First-principles data

Task: estimate the DD-PBE0 on HSE06 geometries result for the Zr self-interstitial (Zr_{i}) in monoclinic O2Zr (charge -1, spin 1/2, about C1 symmetry, nucleus: Zr with 7 O at 2.04 to 2.34 Å, 4.19 Å from the atom with the most spin) (remark: not checked against measurements).
Answer: CQ(⁹¹Zr) -22.0 MHz